Simulation summary

Cs3CaF7 (Cm) was studied in r²SCAN, where its formation energy from the elements equals -2.7 eV/atom.